Simulation summary

formula & space group & system & method & remark & result \\
\hline
intermetallic Co$_{2}$NiIr$_{2}$Al$_{5}$ & P1, triclinic & Cm order & PBEsol & - & density of states within about 0.4 eV of the Fermi energy 0.458 states/eV per atom; DOS spin polarization near E$_{F}$ 3.76 %; largest on-site spin moment 0.384 μ_B \\
Sc6Se5 & C2/m & - & PBEsol & - & density of states within about 0.4 eV of the Fermi energy 0.582 states/eV per atom; G$_{VRH}$ 37.76 GPa; polycrystalline Young's modulus (Hill) 97.60 GPa; ν (Hill average) 0.292; polycrystalline longitudinal sound velocity 5.139 km/s; v$_{t}$ (polycrystal) 2.784 km/s \\
intermetallic V$_{7}$Zn & I4/mmm, tetragonal & - & SG4 & - & volume per atom 13.1 Å3/atom \\
ScVCu4Ga2 & P4/mmm & - & MACE-MPA-0 (machine-learned potential) & not the ground state & minimum optical phonon frequency ω$_{min}$ at the Γ point (imaginary modes negative) 41.63 cm⁻¹ \\